First-principles data

At the detailed balance with unit sticking on rev-vdW-DF2 level, CH3Cl* on the Mo/N-terminated β-Mo2N(001) surface (remark: this method missed its lab check on binding energies) shows a log10 of the desorption rate constant in s⁻¹ (200 °C) of 7.6, a log10 of the desorption rate constant in s⁻¹ (300 °C) of 8.9 and a log10 of the desorption rate constant in s⁻¹ (400 °C) of 9.7.
At the detailed balance with unit sticking on optB88-vdW//rev-vdW-DF2 level, CHCCHCO adsorbed on Si-terminated CoSi2(111) (remark: the same calculation in rev-vdW-DF2 missed its lab check on binding energies) shows a log10 of the desorption rate constant in s⁻¹ (200 °C) of -11.1, a log10 of the desorption rate constant in s⁻¹ (300 °C) of -5.6 and a log10 of the desorption rate constant in s⁻¹ (400 °C) of -1.8.
According to detailed balance with unit sticking on RPBE//rev-vdW-DF2, BH2Cl on the (110) surface of tungsten (remark: the same calculation in rev-vdW-DF2 missed its lab check on binding energies) has a log10 of the desorption rate constant in s⁻¹ (200 °C) of -4.8, a log10 of the desorption rate constant in s⁻¹ (300 °C) of -1.0 and a log10 of the desorption rate constant in s⁻¹ (400 °C) of 1.7.
According to detailed balance with unit sticking on rev-vdW-DF2, Si(CH3)3(OH) on the (0001) surface of ruthenium (remark: this method missed its lab check on binding energies) has a log10 of the desorption rate constant in s⁻¹ (200 °C) of 7.5, a log10 of the desorption rate constant in s⁻¹ (300 °C) of 9.0 and a log10 of the desorption rate constant in s⁻¹ (400 °C) of 10.1.
At the detailed balance with unit sticking on r²SCAN+rVV10//rev-vdW-DF2 level, N2H4 adsorbed on Ir(111) (remark: the same calculation in rev-vdW-DF2 missed its lab check on binding energies) shows a log10 of the desorption rate constant in s⁻¹ (200 °C) of -3.1, a log10 of the desorption rate constant in s⁻¹ (300 °C) of 0.4 and a log10 of the desorption rate constant in s⁻¹ (400 °C) of 2.9.
At the detailed balance with unit sticking on optB88-vdW//rev-vdW-DF2 level, MoF3 on the (321) surface of molybdenum (remark: the same calculation in rev-vdW-DF2 missed its lab check on binding energies; some starts fell apart, so it may be short-lived) shows a log10 of the desorption rate constant in s⁻¹ (200 °C) of -35.6, a log10 of the desorption rate constant in s⁻¹ (300 °C) of -26.3 and a log10 of the desorption rate constant in s⁻¹ (400 °C) of -19.8.
At the detailed balance with unit sticking on rev-vdW-DF2 level, Si(CH3)3(OC(CH3)(CHC(CH3)(O)))/Cu(111) (remark: this method missed its lab check on binding energies) shows a log10 of the desorption rate constant in s⁻¹ (200 °C) of 8.3, a log10 of the desorption rate constant in s⁻¹ (300 °C) of 10.1 and a log10 of the desorption rate constant in s⁻¹ (400 °C) of 11.3.
According to detailed balance with unit sticking on rev-vdW-DF2, NH3 adsorbed on the (10-12) facet of NbSi2 with Si as the terminating layer (remark: this method missed its lab check on binding energies) has a log10 of the desorption rate constant in s⁻¹ (200 °C) of 7.4, a log10 of the desorption rate constant in s⁻¹ (300 °C) of 8.8 and a log10 of the desorption rate constant in s⁻¹ (400 °C) of 9.8.